First-principles data

1. Mo(C2H5)Br3/Mo(110): optB88-vdW//rev-vdW-DF2 (remark: the same calculation in rev-vdW-DF2 missed its lab check; some starts fell apart, so it may be short-lived) formation energy referenced to solid Mo and gas-phase HBr, CH4 and H2 -4.60 eV
2. O-site F dopant in amorphous InGaZnO (In/Ga/Zn = 3/2/1), at an O site originally bonded to Ga at 1.88 Å, Ga at 1.89 Å, In at 2.25 Å, In at 2.29 Å, Fermi level at the conduction band minimum, against ½F2 and ½O2: HSE06 hybrid DFT (remark: a learned potential made the glass; not checked against measurements; one site in one model) energy required to form the defect in charge state +1 -0.46 eV
3. SiSiSi/Ru(10-15): rev-vdW-DF2 (remark: this method missed its lab check; an adsorbate's atoms are at most weakly bonded to each other; some starts fell apart, so it may be short-lived) formation energy referenced to gas-phase SiH4 and H2 -6.49 eV
4. CH3C(C)O/Ir(111): RPBE//rev-vdW-DF2 (remark: the same calculation in rev-vdW-DF2 missed its lab check) ΔE_f (vs. CH4(g), H2O(g), H2(g)) 3.84 eV
5. CH3CH(CH3)N* on Ni/Si-terminated NiSi(111): optB88-vdW//rev-vdW-DF2 (remark: the same calculation in rev-vdW-DF2 missed its lab check) ΔE_f (vs. CH4(g), NH3(g), H2(g)) 0.95 eV
6. dmap adsorbed on Ni-terminated δ-Ni2Si(100) (axes b < a < c), dmap: 1-dimethylamino-2-propoxide: r²SCAN+rVV10//rev-vdW-DF2 (remark: the same calculation in rev-vdW-DF2 missed its lab check) ΔE_form (ref. CH4(g), H2O(g), NH3(g), H2(g)) 2.89 eV
7. substitutional N on the O site in amorphous In-Ga-O (In:Ga = 3:1), at an O site originally bonded to Ga at 1.82 Å, In at 2.23 Å, In at 2.24 Å, Fermi level at the conduction band minimum, against ½N2 and ½O2: HSE06 hybrid DFT (remark: a learned potential made the glass; not checked against measurements, and a related check on crystals missed; a single hole may be bound too weakly; one site in one model) energy required to form the defect in charge state 0 4.47 eV
8. substitutional N on the O site in amorphous In-Zn-O (In:Zn = 5:1), at an O site originally bonded to Zn at 1.87 Å, Zn at 1.91 Å, In at 2.03 Å, Fermi level at the conduction band minimum, against ½N2 and ½O2: HSE06 hybrid DFT (remark: a learned potential made the glass; not checked against measurements, and a related check on crystals missed; one site in one model) energy required to form the defect in charge state +1 4.68 eV, energy required to form the defect in charge state -1 4.59 eV
9. interstitial O in amorphous InGaZnO4 of low density (5.53 g/cm³), mean over sites, Fermi level at the conduction band minimum, against ½O2: HISS (remark: a learned potential made the glass; not checked against measurements, and a related check on crystals missed) energy required to form the defect in charge state 0 0.89 eV, energy required to form the defect in charge state -2 -2.06 eV
10. O-vacancy defect near the interface of an amorphous Al2O3 film on amorphous InGa3Zn2O8, 5.0 Å into the amorphous InGa3Zn2O8 from interface 2, at a site bonded to 2 Ga + 2 Zn, Fermi level at the VBM of amorphous InGa3Zn2O8, against O2 molecules: HSE06 hybrid DFT (remark: one site in one model; not converged with the cell's size; a lower structure may be missing; not checked against measurements) formation energy of the +2 charge state -2.06 eV
11. O-site N dopant in amorphous InGaZnO (In/Ga/Zn = 1/3/2), at an O site originally bonded to Ga at 1.86 Å, Ga at 1.89 Å, In at 2.19 Å, Fermi level at the conduction band minimum, against ½N2 and ½O2: HISS (remark: a learned potential made the glass; not checked against measurements, and a related check on crystals missed; one site in one model; includes a lasting rearrangement of the glass) energy required to form the defect in charge state +1 6.57 eV
12. cyclic C(CH2CH3)CH2CH2CH2CH2 adsorbed on the Rh(211) surface: r²SCAN+rVV10//rev-vdW-DF2 (remark: the same calculation in rev-vdW-DF2 missed its lab check; the slab's lower magnetic state isn't used) formation energy referenced to gas-phase CH4 and H2 4.34 eV
13. extra H atom at an interstitial site near the amorphous Hf0.5Zr0.5O2/amorphous SiO2 interface, 0.1 Å into the amorphous Hf0.5Zr0.5O2 from interface 1, bonded to 1 O at charge +1, bonded to 1 Hf at charge -1, Fermi level at the VBM of amorphous Hf0.5Zr0.5O2, against H2 molecules: HSE06 hybrid DFT (remark: one site in one model; includes a wider rearrangement of the stack; not converged with the cell's size; not checked against measurements) formation energy of the -1 charge state 4.17 eV
14. Ni(cyclo[C(CHCH3)CHCHCHCH])(EtCp) adsorbed on Al/Ni-terminated NiAl(110): rev-vdW-DF2 (remark: this method missed its lab check) ΔE_f (vs. Ni(s), CH4(g), H2(g)) 14.01 eV
15. interstitial H near the SiO2/Si(110) interface, 3.4 Å into the Si from interface 2, bonded to 2 Si at charge +1, bonded to 1 Si at charge -1, Fermi level at the VBM of Si, against H2 molecules: HSE06 hybrid DFT (remark: one site in one model; not checked against measurements) formation energy of the 0 charge state 1.59 eV
16. interstitial H2O (molecular or as 2 OH) in a-In-Ga-Zn-O with In:Ga:Zn = 1:2:1, at a site beside a void where it rests at charge 0 as two hydroxyls, with O bonded to Zn at 2.02 Å, Ga at 2.05 Å, Ga at 2.05 Å, and O bonded to Zn at 2.03 Å, In at 2.12 Å, Fermi level at the conduction band minimum, against water vapour: HSE06 hybrid DFT (remark: a learned potential made the glass; not checked against measurements, and a related check on crystals missed; without dispersion; one site in one model) energy required to form the defect in charge state 0 -0.96 eV